Computed values

transition-state theory on r2SCAN+rVV10 predicts that bis(ethylcyclopentadienyl)ruthenium adsorbed on a full inhibitor layer of ethanethiol (bound by EtSH → C2H5S* + ½ H2; 5.0 per nm²) on bare TiN(100) (1.78 nm² cell) (remark: not checked against measurements; with estimated vibrations) has a log10 k_des (k_des in s⁻¹) for desorption of the intact molecule at 150 °C of 11.9.